Relaxed structures from a DFT study of the gas-phase ligand exchange W(CH3)6 + BH3 → WH(CH3)5 + BH2CH3

They can include metastable forms and fragments. Learned potentials proposed many of the starting structures.

The products' complex (1 B, 6 C, 21 H and 1 W atoms, singlet), relaxed in ωB97X-D3(BJ):
29
pbc="F F F"
W -0.233 0.37 -0.306
C -0.14 1.935 1.149
H -1.198 2.233 1.274
H 0.416 2.808 0.778
H 0.255 1.638 2.127
C 1.786 0.134 0.47
H 1.901 0.197 1.557
H 2.354 -0.724 0.093
H 2.207 1.055 0.02
C 0.861 -0.099 -2.082
H 1.422 0.768 -2.461
H 0.071 -0.341 -2.816
H 1.534 -0.961 -1.999
C -2.22 -0.334 -0.479
H -2.56 -1.257 -0.004
H -2.825 0.52 -0.121
H -2.373 -0.394 -1.574
C -0.813 2.049 -1.542
H 0.046 2.722 -1.699
H -1.166 1.723 -2.533
H -1.618 2.638 -1.075
C 0.89 -2.481 1.84
H 1.009 -3.508 1.45
H 1.883 -2.014 1.854
H 0.563 -2.602 2.888
B -0.258 -1.749 1.022
H 0.008 -1.508 -0.249
H -1.314 -2.326 1.058
H -0.491 -0.494 1.36
